With r²SCAN, we obtain for N on O's site in tetragonal PbTiO3 [P4mm] (on the 2c site with 2 Ti neighbours at a mean 1.97 Å) a Bader charge of the N atom (defect charge +5) of 0.39 e.
Calculations on a Ba(Hf)-Ta(Hf) pair in monoclinic HfO2 [P21/c] (charge 0, spin 1/2, about C1 symmetry, nucleus: O with 1 O at 2.04 Å and 4 Hf at 2.13 to 2.77 Å, with the most spin) with r2SCAN on HSE06 geometries (remark: this charge is never the stable one) yield a quadrupole coupling eQVzz/h of ¹⁷O of -6.93 MHz and a net spin on the atom (in its Voronoi cell) of 0.507 electrons.
Calculations on the gas-phase ligand exchange TiCpCl3 + SiH3N(CH3)2 → Ti(N(CH3)2)CpCl2 + SiH3Cl with ωB97X-D3(BJ) yield a Ti-N distance (new bond in the first product) of 1.85 Å, a Ti-N Mayer bond order (new bond in the first product) of 1.20, a Hirshfeld charge on the Ti in the first product of 0.36 e, a Si-Cl distance (new bond in the second product) of 2.05 Å, a Si-Cl Mayer bond order (new bond in the second product) of 1.13 and a Hirshfeld charge on the Si in the second product of 0.34 e.
Calculations on the surface reaction SiI3OCH(CH3)2* → CH3CH(CH3)O* + SiI3* on C54 TiSi2(131) (Si/Ti termination, a < b < c setting) with harmonic transition-state theory on optB88-vdW//rev-vdW-DF2 (remark: the same calculation in rev-vdW-DF2 missed its lab check on barriers; it probably has a faster way to split) yield a log10 of the backward rate constant in s⁻¹ (300 °C, per site at unit coverages) of -0.3 and a log10 of the reaction probability per collision from the gas (300 °C) of 0.0.
Calculations on a Cl atom (bonded to W) of intact adsorbed WOCl4 on clean Mo(110) surface (adsorbate coverage of 0.89 per nm²) with RPBE ΔSCF on r2SCAN+rVV10 geometries (remark: not checked against measurements; partly dissociated, with a bond stretched by over 18%; at best metastable, as a reacted form is lower; a charge-transfer final state, so the main line may lie higher) yield a core-level Cl 2p3/2 binding-energy shift (relative to Cl bonded to W in gaseous WOCl4, after adding the adsorbate-free surface's work function) of -3.62 eV.
With rev-vdW-DF2//r2SCAN+rVV10, we obtain for the removal of one surface atom as CH2(g) on H-saturated diamond(100)-(2×1) (one H per dimer atom) bearing 4.0 adsorbed HF per nm² (A = 1.01 nm² per surface cell) (remark: not checked against measurements; a rebuilt layer, which a real surface needn't reach; an upper bound) a removal energy (at the easiest site found, with any ligands taken from the surface) of 6.03 eV.
With harmonic transition-state theory on r2SCAN+rVV10//rev-vdW-DF2, we obtain for AlH2(acac)* → AlH2* + acac* on Ir(111) (acac: acetylacetonate) (remark: the same calculation in rev-vdW-DF2 missed its lab check on barriers; a bond is so stretched that an adsorbate may be little more than its pieces; the barrier may be far too high, as the path may not begin at the reactant's lowest pose) a log10 of the forward rate constant in s⁻¹ (200 °C) of -13.3, a log10 of the forward rate constant in s⁻¹ (300 °C) of -9.0, a log10 of the forward rate constant in s⁻¹ (400 °C) of -6.0 and a log10 of the backward rate constant in s⁻¹ (300 °C, per site at unit coverages) of 4.8.
With transition-state theory on HSE06-D3(BJ)//r2SCAN+rVV10, we obtain for the reaction O-Fe(iPr-amd)* + H2O + H2O → O-Fe(OH)* + HiPr-amd + H2O (co-reactant's ligand exchange; following O-H* + Fe(iPr-amd)2 → O-Fe(iPr-amd)* + HiPr-amd; the grafted Fe is bonded to one O and one OH of the surface; iPr-amd = N,N'-diisopropylacetamidinato) on low-cristobalite SiO2(101) with 4.9 single silanol groups per square nanometre (lateral cell area of 1.63 nm²) (remark: r2SCAN+rVV10 missed its lab check on barriers; the products lie above the transition state) a log10 of the rate constant of crossing the barrier in s⁻¹ (from the adsorbed state, 100 °C) of 10.0, a log10 of the rate constant of crossing the barrier in s⁻¹ (from the adsorbed state, 200 °C) of 10.3, a log10 of the rate constant of crossing the barrier in s⁻¹ (from the adsorbed state, 300 °C) of 10.6 and a log10 of the rate constant of crossing the barrier in s⁻¹ (from the adsorbed state, 400 °C) of 10.8.